Formula; System; Functional; Ge-H distance (bond to the leaving group) [Å]; Magnitude of the imaginary frequency [cm-1]; Ge-O distance (forming bond) [Å]; Angle between the forming bond and the bond to the leaving group [degrees]
transition state in the aqueous oxidation of the Ge-H bond of GeH(GeH3)2-H (a cluster model of germanium) by HO2⁻; "2 further explicit waters, etchant at 1 mol/L, one-step oxidation; at this point: Ge-O forms, H-O forms, Ge-H breaks and O-O breaks"; B3LYP-D4/C-PCM; 1.663; 753; 2.836; 14